Within r2SCAN+rVV10, the etch step (*O)3Si(OH) + HCl(g) → (*O)2SiCl(OH) + *OH (HCl breaking the Si-O back bond) on a-SiO2 slab carrying 1.4 free OH per nm² of surface (initial d(Si-O) = 1.62, 1.63, 1.65, 1.66 Å at the reacting Si, 1.66 Å bond broken, cell area 1.45 nm²) (remark: one patch of a glass that a learned potential made; one site of one small amorphous model; the surface is metastable, as it has a lower form; charges from the smooth valence density) is found to have a partial charge (Bader) on the reacting silicon at the transition state of 3.18 e, a partial charge (Bader) on the reacting oxygen at the transition state of -1.54 e, a partial charge (Bader) on the reacting chlorine at the transition state of -0.69 e and a partial charge (Bader) on the reacting hydrogen at the transition state of 0.64 e.